orthorhombic Co₅Ga₆ in Immm, no. 71, +1% uniaxial deformation along [100] by PBEsol → theoretical electronic band gap 0.00 eV
trigonal AlHBrI in P3̄m1, no. 164 by rev-vdW-DF2 → theoretical electronic band gap 0.00 eV
Cr2MoVN4 in P-6m2, -2.25% biaxial strain in the (0001) plane, other dimensions held by HSE06 → theoretical electronic band gap 0.00 eV
Rb3K2LiSb2 in R-3m by HSE06 → theoretical electronic band gap 1.15 eV
rhombohedral UCdO₄, ε_biax = +1.5% in the (0001) plane by DD-RSH-CAM → theoretical electronic band gap 4.54 eV
Ca5O4Se in C2/m by HSE06 → theoretical electronic band gap 2.81 eV
niobium gallium carbide MAX phase, +1.6% uniaxial deformation along [112̄0] by HSE06 → theoretical electronic band gap 0.00 eV
rhombohedral Ge₂S₃H₂ in R3̄, no. 148, under 6 GPa pressure by HSE06+D3 → theoretical electronic band gap 2.92 eV
hexagonal MnAl₆Ge₂ in P6̄2m, no. 189 by HSE06 → theoretical electronic band gap 0.00 eV
Ge3Si4C3 in Cm, +1.5% biaxial strain in the (100) plane, other dimensions held by r2SCAN → theoretical electronic band gap 0.00 eV
rhombohedral Sb₃Te₄ in R3̄m, no. 166, under 1.5 GPa pressure by mBEEF → theoretical electronic band gap 0.00 eV
orthorhombic CaCd₂SSe₂ in Imm2, no. 44 by HSE06 → theoretical electronic band gap 2.24 eV
rhombohedral Bi2Te3 in R-3m, +2.4% uniaxial strain along [0001] by HSE06+D3 → theoretical electronic band gap 0.99 eV; vs experiment: unstrained Bi2Te3 (R-3m): band gap = 0.13 eV (298 K)
Ti₂GaN MAX phase by r2SCAN+SOC → theoretical electronic band gap 0.00 eV
orthorhombic In₄SnSb₂Se in Aem2, no. 39 by HSE06 → theoretical electronic band gap 0.00 eV
C5H5Cl3Ti in P21/m, at 1.5 GPa by DD-RSH-CAM → theoretical electronic band gap 5.36 eV
Hf3MoS5Te3 in P3m1 by rev-vdW-DF2 → theoretical electronic band gap 0.00 eV
cubic CsSbN₂ in Fd3̄m, no. 227, under 2 GPa pressure by GW (G₀W₀@HSE06) → theoretical electronic band gap 2.29 eV
rhombohedral B₇PAs₂Sb₄ in R3m, no. 160 by evGW@r2SCAN → theoretical electronic band gap 1.16 eV
rhombohedral KAg₃S₂ in R3̄m, no. 166 by PBEsol → theoretical electronic band gap 0.00 eV
tetragonal CrMoO₆ in P4/mmm, no. 123 by WC → theoretical electronic band gap 0.00 eV
SnTiBr6 in C2/m, on the lattice of SnZrBr6 by rev-vdW-DF2 → theoretical electronic band gap 0.86 eV
PbGe2SeTe2 in I4/mmm by HSE06 → theoretical electronic band gap 0.81 eV
CuNi3S4 in P-43m by PBEsol+DMFT → theoretical electronic band gap 0.00 eV